We ran HSE06 on a hydrogen interstitial in Cs$_{3}$ZnH$_{5}$ (I4/mcm, #140) and found that its transition level (+/-) above E$_{v}$ is 2.40 eV and its transition level (+/-) below E$_{c}$ is 1.31 eV.
When magnesium at the neodymium position in Sr$_{2}$NdTaO$_{6}$ (P2$_{1}$/c, #14) is calculated with r2SCAN with HSE06 band edges, the ZPL of the conduction-band-to-defect transition (initial charge state 0) is 4.14 eV, the structural relaxation energy after a defect of charge 0 captures an electron is 1.32 eV, the mean phonon energy ħω for electron capture at q = 0 is 48 meV, the lower-bound estimate of the Huang–Rhys parameter S for electron trapping in charge state 0 is 27.8, the classical energy barrier to non-radiative electron capture by the defect in charge state 0 is 1.50 eV and the emission peak energy for radiative electron capture in charge state 0 is 2.81 eV.
When an aluminum vacancy in CuHg$_{2}$AlTe$_{4}$ (Pmn2$_{1}$, #31) (under the most favorable growth conditions for the defect) is calculated with r2SCAN+rVV10 with HSE06 band edges (remark: further charges may be stable), the formation energy (E$_{F}$ = E$_{g}$/2) is 1.03 eV.
We ran r²SCAN on the (101) CrAu$_{4}$ surface (I4/m, #87) (terminated by half a plane of Cr, with Au beneath) and found that its surface energy is 1.27 J/m².
We ran r2SCAN+rVV10 on the (01-12) SrSn$_{2}$As$_{2}$ surface (R-3m, #166) (Sn-terminated, with As beneath) and found that its half the trace of the surface stress tensor (tensile positive) is 0.7 N/m.
We ran r2SCAN with HSE06 band edges on carbon at the phosphorus position in Mg$_{2}$SnSiP$_{4}$ (I-4, #82) and found that its emission linewidth at room temperature for electron capture by the 0 charge state is 0.22 eV.
When the (110) Mg$_{2}$TiIr$_{5}$B$_{2}$ surface (P4/mbm, #127) (terminated by half a plane of Ti, with MgIr$_{2}$ beneath) is calculated with r²SCAN, the E$_{vac}$ − E$_{F}$ is 3.24 eV.
When a magnesium interstitial in Mg$_{6}$SeS$_{5}$ (C2/m, #12) is calculated with r2SCAN with HSE06 band edges (remark: further charges may be stable), the unpaired electron number in the q = +2 state is 0.00 and the unpaired electron number in the q = +1 state is 1.
We ran r²SCAN on the (100) CuPtPSe$_{2}$ surface (Cmc2$_{1}$, #36) (CuPtPSe$_{2}$-terminated, with CuPtPSe$_{2}$ beneath) and found that its surface energy is 0.88 J/m².
When the (102) AgVF$_{6}$ surface (P4$_{2}$/mcm, #132) (F-terminated, with F and F beneath, from the bulk band edges) is calculated with r²SCAN, the ionization energy is 8.16 eV.
We ran r2SCAN with HSE06 band edges on a silver interstitial defect in t-ZrO$_{2}$ (remark: further charges may be stable) and found that its emission linewidth at room temperature for electron capture by the +2 charge state is 0.65 eV.
When the (10-10) NdAuSb surface (P6$_{3}$/mmc, #194) (AuSb-terminated, with 2 Nd beneath) is calculated with r²SCAN, the half the trace of the surface stress tensor (tensile positive) is 1.1 N/m.